DFT results

CeNi11Sb [Imm2] was studied in GGA-PBE, where its volume equals 12.9 Å³/atom.